When Rh$_{4}$MnMg$_{3}$ in Pmmm, orthorhombic is calculated with r2SCAN meta-GGA, the calculated E$_{g}$ is 0.00 eV. When C$_{6}$H$_{8}$MnN$_{10}$O$_{2}$ in Aea2, orthorhombic is calculated with r2SCAN+rVV10, the calculated E$_{g}$ is 2.44 eV. We ran HSE06 hybrid DFT on Ru$_{2}$SrBaSi$_{2}$ in P4mm, tetragonal and found that its calculated E$_{g}$ is 0.00 eV. When KO$_{8}$ in P1, triclinic is calculated with r2SCAN meta-GGA, the calculated E$_{g}$ is 0.28 eV. We ran r2SCAN meta-GGA on Cr$_{4}$GeC$_{2}$S in P-6m2, hexagonal and found that its calculated E$_{g}$ is 0.00 eV. When CrPdO$_{4}$ in C2/c, monoclinic is calculated with HSE06 hybrid DFT, the calculated E$_{g}$ is 2.45 eV. We ran HSE06 hybrid DFT on RhNaFr$_{2}$F$_{6}$ in Fm-3m, cubic and found that its calculated E$_{g}$ is 4.35 eV. When CdCaPH in P6$_{3}$mc, hexagonal is calculated with HSE06 hybrid DFT, the calculated E$_{g}$ is 1.88 eV. We ran r2SCAN meta-GGA on Rh$_{2}$ZrSr in P4/mmm, tetragonal and found that its calculated E$_{g}$ is 0.00 eV. We ran HSE06 hybrid DFT on YAuS2 in R-3m and found that its calculated E$_{g}$ is 2.75 eV. When CuIrNi$_{6}$ in P4/mmm, tetragonal is calculated with HSE06 hybrid DFT, the calculated E$_{g}$ is 0.00 eV. When IrCrSc$_{2}$O$_{8}$ in Cmmm, orthorhombic is calculated with HSE06 hybrid DFT, the calculated E$_{g}$ is 1.03 eV.